Calculated properties

We ran DFT (r2SCAN) on planar-constrained hexagonal h-AlN with 12.5% of the cations replaced by Ca and 12.5% by Ge (relaxed lattice parameters and positions (zero stress), one Al<sub>36</sub>Ca<sub>6</sub>Ge<sub>6</sub>N<sub>48</sub> SQS, no configurational averaging) (remark: not checked against measurements) and found that its lattice constant a is 3.379 Å and its lattice constant c is 4.294 Å.

We ran hybrid DFT (HSE06) on Gd,Nb-codoped polar orthorhombic HfO<sub>2</sub> (Pca2₁) with 12.5% Gd and 12.5% Nb on the cation sites (relaxed lattice parameters and positions (zero stress), one Hf<sub>24</sub>Gd<sub>4</sub>Nb<sub>4</sub>O<sub>64</sub> SQS, no configurational averaging) (remark: not checked against measurements) and found that its lattice constant a is 5.285 Å, its lattice constant b is 5.068 Å and its lattice constant c is 5.099 Å.

When La-substituted wurtzite Al<sub>0.67</sub>Sc<sub>0.33</sub>N (12.5% cation-site substitution) (relaxed lattice parameters and positions (zero stress), one Al<sub>26</sub>Sc<sub>16</sub>La<sub>6</sub>N<sub>48</sub> SQS, no configurational averaging) is calculated with DFT (r2SCAN) (remark: not checked against measurements), the lattice constant a is 3.377 Å and the lattice constant c is 5.154 Å.

When polar orthorhombic (Pca21) ZrO2 with Sr on 3.12% of the cation sites and compensating vacancies on 1.56% of the O sites ((111) film at -3% biaxial strain, one quasi-random Zr31SrO63 cell) is calculated with DFT (LDA) (remark: not checked against measurements), the lattice constant a is 5.159 Å, the lattice constant b is 4.971 Å and the lattice constant c is 5.003 Å.

We ran DFT (LDA) on Gd-substituted wurtzite Al<sub>0.75</sub>Sc<sub>0.25</sub>N (8.33% cation-site substitution) (relaxed lattice parameters and positions (zero stress), one Al<sub>32</sub>Sc<sub>12</sub>Gd<sub>4</sub>N<sub>48</sub> SQS, no configurational averaging) (remark: not checked against measurements) and found that its lattice constant a is 3.266 Å and its lattice constant c is 4.984 Å.

When wurtzite GaN with Lu on 4.17% of the cation sites (stress-free, one quasi-random Ga46Lu2N48 cell) is calculated with hybrid DFT (HSE06) (remark: not checked against measurements), the lattice constant a is 3.207 Å and the lattice constant c is 5.198 Å.

When La,Ti-codoped polar orthorhombic (Pca2_1) HfO<sub>2</sub> with La on 12.5% and Ti on 6.25% of the cation sites and compensating vacancies on 3.12% of the O sites (relaxed lattice parameters and positions (zero stress), one Hf<sub>26</sub>La<sub>4</sub>Ti<sub>2</sub>O<sub>62</sub> SQS, no configurational averaging) is calculated with DFT-PBEsol (remark: not checked against measurements; the polar phase is strongly distorted), the lattice constant a is 5.267 Å, the lattice constant b is 5.113 Å and the lattice constant c is 5.103 Å.

When halite-type GaN with lutetium replacing 41.7% of the host cations (relaxed lattice parameters and positions (zero stress), one Ga<sub>28</sub>Lu<sub>20</sub>N<sub>48</sub> SQS, no configurational averaging) is calculated with DFT (r2SCAN) (remark: not checked against measurements), the lattice constant a is 4.521 Å.

We ran DFT-PBEsol on vacancy-compensated Gd-doped Pca2₁ ZrO<sub>2</sub>, Gd on 6.25% of cation sites and vacancies on 1.56% of O sites ((001) film, -2% biaxial strain, one Zr<sub>30</sub>Gd<sub>2</sub>O<sub>63</sub> SQS) (remark: not checked against measurements) and found that its lattice constant a is 5.157 Å, its lattice constant b is 4.975 Å and its lattice constant c is 5.184 Å.

When O-doped wurtzite Al<sub>0.75</sub>Sc<sub>0.25</sub>N with O on 6.25% of anion sites and charge-compensating vacancies on 2.08% of cation sites (relaxed lattice parameters and positions (zero stress), one Al<sub>35</sub>Sc<sub>12</sub>N<sub>45</sub>O<sub>3</sub> SQS, no configurational averaging) is calculated with DFT (LDA) (remark: not checked against measurements), the lattice constant a is 3.203 Å and the lattice constant c is 4.947 Å.

When Sr/Si co-substituted wurtzite AlN with cation-site fractions of 12.5% Sr and 12.5% Si (relaxed lattice parameters and positions (zero stress), one Al<sub>36</sub>Sr<sub>6</sub>Si<sub>6</sub>N<sub>48</sub> SQS, no configurational averaging) is calculated with r²SCAN+rVV10 (remark: not checked against measurements), the lattice constant a is 3.187 Å and the lattice constant c is 5.110 Å.

We ran DFT (r2SCAN) on layered hexagonal (held flat) Al0.75Sc0.25N with Ca on 6.25% of the cation sites and compensating vacancies on 2.08% of the N sites (stress-free, one quasi-random Al33Sc12Ca3N47 cell) (remark: not checked against measurements) and found that its lattice constant a is 3.446 Å and its lattice constant c is 4.305 Å.

When PtYP (space group P-6m2) is calculated with RPBE, the lattice constant a is 4.146 Å and the lattice constant c is 3.954 Å.

We ran DFT-PBEsol on ZrCl (space group R-3m) (remark: without dispersion, so weakly bound layers or chains may lie too far apart; the lattice has imaginary phonons at 295 K in one or more functionals) and found that its lattice constant a (hexagonal axes) is 3.393 Å and its lattice constant c (hexagonal axes) is 28.161 Å.

When zinc-blende-type GaN alloyed with Gd at a cation fraction of 25% (relaxed lattice parameters and positions (zero stress), one Ga<sub>36</sub>Gd<sub>12</sub>N<sub>48</sub> SQS, no configurational averaging) is calculated with DFT (LDA) (remark: not checked against measurements), the lattice constant a is 4.648 Å.

We ran DFT (r2SCAN) on layered hexagonal (held flat) AlN with La on 8.33% of the cation sites, with the dopants filling whole columns along c (stress-free, Al44La4N48 cell) (remark: not checked against measurements) and found that its lattice constant a is 3.428 Å and its lattice constant c is 4.154 Å.

We ran r²SCAN+rVV10 on polar orthorhombic (Pca21) ZrO2 with La on 3.12% of the cation sites and Ta on 3.12% of the cation sites (stress-free, one quasi-random Zr30LaTaO64 cell) (remark: not checked against measurements) and found that its lattice constant a is 5.283 Å, its lattice constant b is 5.078 Å and its lattice constant c is 5.099 Å.

When polar orthorhombic HfO<sub>2</sub> (space group 29) with a cation-site Si fraction of 9.38% (relaxed lattice parameters and positions (zero stress), one Hf<sub>29</sub>Si<sub>3</sub>O<sub>64</sub> SQS, no configurational averaging) is calculated with DFT-PBEsol (remark: not checked against measurements; the polar phase is strongly distorted), the lattice constant a is 5.284 Å, the lattice constant b is 4.956 Å and the lattice constant c is 5.011 Å.

We ran r²SCAN+rVV10 on zinc-blende-type Al<sub>0.67</sub>Sc<sub>0.33</sub>N alloyed with Ca and Hf at cation fractions of 2.08% and 2.08%, respectively (relaxed lattice parameters and positions (zero stress), one Al<sub>30</sub>Sc<sub>16</sub>HfCaN<sub>48</sub> SQS, no configurational averaging) (remark: not checked against measurements) and found that its lattice constant a is 4.560 Å.

When SnIrLu (space group P-62m) is calculated with DFT (r2SCAN), the lattice constant a is 7.462 Å and the lattice constant c is 3.772 Å. Measurements on it find a = 7.45, c = 3.75 Å (Fe2P type).

When perovskite SrHfO<sub>3</sub>:Ga,Nb (1 Ga_Hf + 1 Nb_Hf per 8 f.u.) (most favorable arrangement found, cell and ions relaxed, space group P-1, referred to pseudo-cubic axes a ≤ b ≤ c) is calculated with r²SCAN+rVV10 (remark: not checked against measurements), the lattice constant a is 4.040 Å, the lattice constant b is 4.042 Å, the lattice constant c is 4.048 Å, the volume per formula unit is 66.10 Å³, the mean bond angle at the anions that join octahedra is 160.3 degrees and the largest deviation of a cell angle from 90° is 0.1 degrees.

We ran DFT-PBEsol on a (001)-oriented TiO<sub>2</sub>/SiO<sub>2</sub> superlattice in the rutile structure (fully relaxed C2/m cell, repeat of 7 + 1 cation layers, referred to ideal rutile axes, a no longer than b) (remark: not checked against measurements) and found that its lattice constant a is 4.548 Å, its lattice constant b is 4.548 Å, its lattice constant c is 2.914 Å, its volume per formula unit is 30.14 Å³ and its largest deviation of a cell angle from 90° is 0.3 degrees.

When Mg-substituted wurtzite ZnO (33.3% cation-site substitution) ((0001) film, -3% biaxial strain, one Zn<sub>32</sub>Mg<sub>16</sub>O<sub>48</sub> SQS) is calculated with r²SCAN+rVV10 (remark: not checked against measurements), the lattice constant a is 3.142 Å and the lattice constant c is 5.315 Å.

We ran r²SCAN+rVV10 on Al-doped rutile TiO<sub>2</sub> with 2 Al replacing Ti and 1 O vacancy per 8 formula units (coherent epitaxial (101) film on MoO<sub>2</sub>, most stable of the arrangements tested, P1 structure, in the ideal rutile frame) (remark: not checked against measurements) and found that its lattice constant a is 4.614 Å, its lattice constant b is 4.849 Å, its lattice constant c is 2.911 Å, its volume per formula unit is 32.49 Å³ and its largest deviation of a cell angle from 90° is 2.7 degrees.